Calculated properties

compound, space group, system, theory, remark, result, experiment
"SrN6(001) on an InP(100) substrate, coincidence cell 2", -, -, r2SCAN+rVV10, -, shortest distance across 1.77 Å, -
"AgScSe2(0001)/TeO2(110), coincidence cell 2", -, -, r2SCAN+rVV10 with HSE06 band edges, -, valence offset (film less substrate) 2.25 eV; conduction offset (film less substrate) -0.520 eV, -
C2/m TaSb2(001) on Fm-3m Rb2Te(111), -, -, r2SCAN+rVV10, this method failed a lab check: work of separation, work of separation 0.551 J/m², -
InOBr/MgAl2Se4 vdW heterojunction, -, -, r2SCAN+rVV10 with HSE06 band edges, this method failed a lab check: barrier for holes, hole barrier from the lower sheet into the upper 2.62 eV, -
"SrCN2(01-12)/CuInS2(101), coincidence cell 3", -, -, r2SCAN+rVV10 with HSE06 band edges, -, valence offset (film less substrate) -0.136 eV; conduction offset (film less substrate) 3.08 eV, -
Ca2PI(10-14)/GdInO3(10-10), -, -, r2SCAN+rVV10 with HSE06 band edges, 4f levels left out, valence offset (film less substrate) 2.49 eV; conduction offset (film less substrate) 1.28 eV, -
CaO(100)/CaMg2Bi2(0001), -, -, r2SCAN+rVV10 with HSE06 band edges, -, valence offset (film less substrate) -3.44 eV; conduction offset (film less substrate) 1.30 eV, -
K3OI(100) on a Ge2Sb2Te5(0001) substrate, -, -, r2SCAN+rVV10, -, work of separation 0.593 J/m²; shortest distance across 2.07 Å; interface dipole -2.01 eV, -
P6422 TaSi2(10-10) on P-3m1 ZrSe2(0001), -, -, r2SCAN+rVV10 with HSE06 band edges, this method failed a lab check: a barrier's change between two metals on one substrate, electron barrier 0.151 eV; hole barrier 0.695 eV, -
YPtSb(100)/TaON(11-1), -, -, r2SCAN+rVV10 with HSE06 band edges, -, valence offset (film less substrate) 3.10 eV; conduction offset (film less substrate) 0.665 eV, -
TiS2/single-layer Bi2Se3 contact, -, -, r2SCAN+rVV10, -, unrelaxed work of separation 0.250 J/m²; spacing 3.25 Å; work function of the contact 6.00 eV; change of vacuum level on adding the sheet -0.213 eV, -
ZrGe(001) on a Cu(110) substrate, -, -, r2SCAN+rVV10, -, work of separation 2.63 J/m²; shortest distance across 2.27 Å; contact potential -0.665 eV, -
CdIn2GeN4, Pmn21, carriers: holes, "HSE06 with spin-orbit coupling where it matters, averaged at 300 K, over all directions", -, mean hole mass in HSE06 1.24 mₑ, -
cubic ZnS(110)/TiO2(100) [P4_2/mnm], -, -, r2SCAN+rVV10 with HSE06 band edges, -, valence offset (film less substrate) 1.81 eV; conduction offset (film less substrate) 1.84 eV, -
V(110) on a Cu2WS4(001) substrate, -, -, r2SCAN+rVV10, -, shortest distance across 2.25 Å; interface dipole -0.317 eV, -
P-4m2 HgCdTe2(100) [zincblende (110)] on Pnma Bi2S3(100), -, -, r2SCAN+rVV10, -, work of separation 0.220 J/m²; shortest distance across 2.71 Å; interface dipole 0.00857 eV, -
In0.0625Ga0.9375As/Si0.03125Ge0.96875 on GaAs(110), -, -, HSE06 + spin-orbit coupling, -, hole barrier from the first layer into the second -0.525 eV; calculated first layer's gap 1.20 eV; calculated second layer's gap 0.720 eV, -
RuO2(110) on a TiO2(110) [P4_2/mnm] substrate, -, -, r2SCAN+rVV10, this method failed a lab check: work of separation, work of separation 2.42 J/m², -
Cu(100)/Ba2SnO4(001) Schottky contact, -, -, r2SCAN+rVV10 with HSE06 band edges, this method failed a lab check: a barrier's change between two metals on one substrate, electron barrier 1.15 eV; hole barrier 3.27 eV, -
Pnma SrGd2O4(001) on Amm2 BaTiO3(010), -, -, r2SCAN+rVV10 with HSE06 band edges, 4f levels left out, valence offset (film less substrate) 0.658 eV; conduction offset (film less substrate) 2.23 eV, -
AlN(0001)A/Ca2Pt3O8(0001), -, -, r2SCAN+rVV10 with HSE06 band edges, -, valence offset (film less substrate) 0.458 eV; conduction offset (film less substrate) 3.14 eV, -
"ThNi2(0001) on a body-centered cubic W(111) substrate, coincidence cell 3", -, -, r2SCAN+rVV10, -, work of separation 5.04 J/m²; shortest distance across 2.39 Å; contact potential 0.558 eV, -
ScB12(100) on a Sb(0001) substrate, -, -, r2SCAN+rVV10, -, work of separation 0.966 J/m²; shortest distance across 2.21 Å; contact potential 0.779 eV, -
R-3m LiCoO2(0001) on I-42d CuInS2(103), -, -, r2SCAN+rVV10, -, work of separation 0.933 J/m²; shortest distance across 2.12 Å; interface dipole -2.85 eV, -
MgGeP2, "I-42d, no. 122", -, r2SCAN, -, calculated band gap 1.7 eV, "MgGeP2 (sphalerite, F-43m): band gap 2.0 eV"
VRh3(100) on a CaS(100) substrate, -, -, r2SCAN+rVV10, -, shortest distance across 2.50 Å; interface dipole 2.73 eV, -
LiCl(100) on a GaAs(100) substrate, -, -, r2SCAN+rVV10, -, work of separation 0.227 J/m²; shortest distance across 2.91 Å; interface dipole -0.616 eV, -
ScTe(10-11) on a BAs(110) substrate, -, -, r2SCAN+rVV10, this method failed a lab check: work of separation, work of separation 1.53 J/m², -
AlN(11-20) on a RuAl2(101) substrate, -, -, r2SCAN+rVV10, -, work of separation 2.26 J/m²; shortest distance across 1.89 Å; interface dipole -0.582 eV, -
C2/m Ga2O3(100) on F-43m BeTe(110), -, -, r2SCAN+rVV10, -, work of separation 0.294 J/m²; shortest distance across 1.62 Å; interface dipole -0.551 eV, -
ScPt2Si, Cmcm, -, r2SCAN, -, energy of formation -1.2 eV/atom, -
Ni2Si/BAs(001) interface, -, -, r2SCAN, -, interface energy 1.46 J/m², -